First-principles data

Y2ZnAs4 (space group P-4m2), (111) surface | PBEsol | surface formation energy 0.9 J m-2
BiIn2Te4 (space group I4/m), (110) surface | r2SCAN+rVV10 | surface formation energy 0.3 J m-2
Cs2Zn3Te4 (space group Ibam), (123) surface | r2SCAN | surface formation energy 0.2 J m-2
Mg4InGa3Sb4Se4 (space group Pm), (214) surface | r2SCAN+rVV10 | surface formation energy 0.6 J m-2
Zr4O5N2 (space group Fmm2), (100) surface | r2SCAN | surface formation energy 1.6 J m-2
CsTl3Sn4S6 (space group P-1), (110) surface | r2SCAN+rVV10 | surface formation energy 0.3 J m-2
HgBe3Te4 (space group #121), (111) facet | r2SCAN (remark: may be polar) | surface formation energy 0.5 J m-2
Cu2ZnSnO4 (space group #12), (111) facet | r2SCAN | surface formation energy 0.8 J m-2